Calculated properties

crystal	system	theory	shortest bond length O-Hf [Å]	longest bond length O-Hf [Å]	bond length O-Hf (to the adsorbate) [Å]
hydroxylated monoclinic HfO₂(1̄11) surface (2.3 terminal OH/nm², 2.3 bridging OH/nm²)	surface O atom (bonded to 3 Hf, and to Hf of the adsorbate; 1.3 Å below the adsorbate-free surface's top heavy atom) beside intact adsorbed HfF4, adsorption density 0.76 nm⁻²	r²SCAN+rVV10	2.20	2.28	2.18